| formula | space group | lab value | functional | result |
|---|---|---|---|---|
| Ce$_2$NiRh$_3$ | R$\bar{3}$m, #166 | - | r²SCAN+rVV10 | degree of elongation of the equilibrium particle shape 1.05; equilibrium crystal shape (ECS) flatness 1; relative area of the most exposed facet family in the Wulff construction 36 %; average surface energy of the equilibrium crystal shape 1.82 J m⁻²; formation energy of a 5-nanometer particle -0.431 eV per atom; sphericity of the Wulff shape 0.97 |
| wurtzite ZnO | P6$_3$mc, #186 | formation enthalpy -348 kJ/mol (zincite, 298 K) | r²SCAN+rVV10 | formation energy from the elements -1.66 eV per atom |